Simulation summary

Crystal, Symmetry, System, Theory, Remark, Result
diamond cubic silicon, Fd-3m, "hydrogen–selenium complex (H(i)–Se(Si)), charge 0, spin 1/2, about C3v symmetry, nucleus: Se with 3 Si at 2.45 Å, part of the defect, 2.45 Å from the atom with the most spin", r2SCAN on HSE06 geometries, the cell is far too small for this state, net unpaired spin inside the atomic Voronoi polyhedron 0.037 electrons
ordered Hf0.5Zr0.5O2, Pc, "hydrogen–lanthanum complex (H(i)–La(Zr)), polar orthorhombic phase, Hf and Zr in alternate (001) planes, charge +1, spin 1/2, about C1 symmetry, nucleus: La with 8 O at 2.30 to 2.91 Å and 1 H at 2.92 Å, part of the defect, 2.31 Å from the atom with the most spin", PBEsol on HSE06 geometries, "a lower, rearranged state exists", net unpaired spin inside the atomic Voronoi polyhedron 0.036 electrons
alpha-quartz silica, P3_221, "lithium–zirconium complex (Li(i)–Zr(Si)), charge 0, spin 1/2, about C2 symmetry, nucleus: Si with 4 O at 1.59 to 1.62 Å, 3.2 Å from the atom with the most spin, mean of 2 alike", PBEsol on HSE06 geometries, -, net unpaired spin inside the atomic Voronoi polyhedron 0.004 electrons
monoclinic HfO2, P21/c, "C on O's site next to S on O's site, charge -1, spin 1/2, on the O site with 4 Hf at a mean 2.20 Å and the O site with 3 Hf at a mean 2.08 Å, about C1 symmetry, nucleus: Hf with 6 O at 2.09 to 2.21 Å and 1 S at 2.42 Å, 4.55 Å from the atom with the most spin", PBEsol on HSE06 geometries, this charge is never the stable one, net unpaired spin inside the atomic Voronoi polyhedron 0.043 electrons
4H-silicon carbide, P6_3mc, "magnesium–beryllium complex (MgSi–BeSi), 4H polytype, charge -1, spin 1/2, on the hexagonal site of Si and the hexagonal site of Si, about C1 symmetry, nucleus: Si with 4 C at 1.84 to 1.91 Å, 1.87 Å from the atom with the most spin", PBEsol on HSE06 geometries, may be spin-contaminated, net unpaired spin inside the atomic Voronoi polyhedron 0.012 electrons
zinc-blende SiGe, F-43m, "Y on Si's site, an ordered alloy, charge 0, spin 1/2, about Cs symmetry, nucleus: Si with 4 Ge at 2.39 to 2.42 Å and 1 Y at 3.33 Å, 2.39 Å from the atom with the most spin", PBEsol on HSE06 geometries, sensitive to the k-mesh, net unpaired spin inside the atomic Voronoi polyhedron 0.015 electrons
hexagonal lanthanum oxide, P-3m1, "yttrium on the lanthanum site (YLa), charge +1, spin 1/2, about C1 symmetry, nucleus: La with 7 O at 2.32 to 2.78 Å, 2.78 Å from the atom with the most spin", r2SCAN on HSE06 geometries, -, net unpaired spin inside the atomic Voronoi polyhedron -0.004 electrons
monoclinic zirconia, P2_1/c, "vacancy–tantalum complex (VO–TaZr), charge 0, spin 1/2, on the O site with 4 Zr at a mean 2.21 Å, about C1 symmetry, nucleus: Zr with 7 O at 2.04 to 2.27 Å, 3.58 Å from the atom with the most spin", HSE, -, net unpaired spin inside the atomic Voronoi polyhedron 0.005 electrons; s-orbital spin population in the atom's PAW sphere 0.001 electrons; d-projected spin magnetization within the atom's PAW sphere 0.003 electrons
zinc-blende GaAs, F-43m, "Te on As's site next to a vacancy of Ga, charge 0, spin 1, about C3v symmetry, nucleus: Te with 3 Ga at 2.64 Å, part of the defect, 3.68 Å from the atom with the most spin", r2SCAN on HSE06 geometries, the ground state is unsure; probably depends on the cell's size, net unpaired spin inside the atomic Voronoi polyhedron 0.016 electrons
rutile SnO2, P42/mnm, "In on Sn's site, charge 0, spin 1/2, about Cs symmetry, nucleus: Sn with 6 O at 2.01 to 2.17 Å, 2.17 Å from the atom with the most spin", r2SCAN on HSE06 geometries, -, net unpaired spin inside the atomic Voronoi polyhedron -0.007 electrons
wurtzite aluminum nitride, P6_3mc, "vanadium on the aluminum site, charge 0, spin 1, about C3v symmetry, nucleus: V with 4 N at 1.96 to 2.01 Å, part of the defect and with the most spin", DD-PBE0 on HSE06 geometries, -, net unpaired spin inside the atomic Voronoi polyhedron 1.848 electrons
theta-Al2O3, C2/m, "F on O's site next to N on O's site, charge +1, spin 1/2, on the O site with 3 Al at a mean 1.83 Å and the O site with 3 Al at a mean 1.79 Å, about C1 symmetry, nucleus: Al with 4 O at 1.86 to 1.99 Å and 1 N at 1.88 Å, 1.88 Å from the atom with the most spin", HSE, -, net unpaired spin inside the atomic Voronoi polyhedron 0.000 electrons; s-orbital spin population in the atom's PAW sphere -0.004 electrons; p contribution to the site's PAW-sphere spin magnetisation -0.004 electrons; d-projected spin magnetization within the atom's PAW sphere 0.002 electrons
β-Si3N4, P63/m, "C on Si's site next to Ti on Si's site, charge -3, spin 1/2, about C1 symmetry, nucleus: Si with 4 N at 1.70 to 1.76 Å, 2.95 Å from the atom with the most spin", r2SCAN on HSE06 geometries, -, net unpaired spin inside the atomic Voronoi polyhedron 0.002 electrons
wurtzite gallium nitride, P6_3mc, "iron–arsenic complex (FeGa–AsN), charge +1, spin 2, about C3v symmetry, nucleus: Fe with 3 N at 1.91 Å and 1 As at 2.30 Å, part of the defect and with the most spin", r2SCAN on HSE06 geometries, may be spin-contaminated, net unpaired spin inside the atomic Voronoi polyhedron 3.433 electrons
carbon (C), Fd-3m, "sulfur–germanium complex (SC–GeC), charge -1, spin 1/2, about Cs symmetry, nucleus: C with 4 C at 1.51 to 1.59 Å, 4.17 Å from the atom with the most spin, mean of 2 alike", r2SCAN on HSE06 geometries, -, net unpaired spin inside the atomic Voronoi polyhedron 0.012 electrons
cubic gallium phosphide, -, "osmium on the gallium site (OsGa), charge 0, spin 1/2, about C3v symmetry, nucleus: P with 4 Ga at 2.36 Å, 5.88 Å from the atom with the most spin, mean of 3 alike", PBEsol on HSE06 geometries, -, net unpaired spin inside the atomic Voronoi polyhedron 0.013 electrons
bixbyite In2O3, Ia-3, "Mg on In's site next to interstitial F, charge -1, spin 1/2, on the In site with 6 O at a mean 2.18 Å, about C1 symmetry, nucleus: F with 2 In at 2.13 to 2.16 Å and 1 O at 2.33 Å, part of the defect, 2.33 Å from the atom with the most spin", PBEsol on HSE06 geometries, "a lower, rearranged state exists", net unpaired spin inside the atomic Voronoi polyhedron 0.071 electrons
rutile TiO2, P42/mnm, "vanadium (V, which isn't a vacancy) on Ti's site, charge -1, spin 1, about D2h symmetry, nucleus: Ti with 6 O at 1.93 to 2.00 Å, 3.57 Å from the atom with the most spin, mean of 4 alike", PBEsol on HSE06 geometries, -, net unpaired spin inside the atomic Voronoi polyhedron 0.009 electrons
zinc-blende InP, F-43m, "In on P's site, charge -1, spin 1/2, about Cs symmetry, nucleus: In with 3 P at 2.54 to 2.56 Å and 1 In at 2.79 Å, 2.79 Å from the atom with the most spin", HSE, -, net unpaired spin inside the atomic Voronoi polyhedron 0.238 electrons; s-orbital spin population in the atom's PAW sphere 0.045 electrons; p contribution to the site's PAW-sphere spin magnetisation 0.187 electrons; d-projected spin magnetization within the atom's PAW sphere 0.015 electrons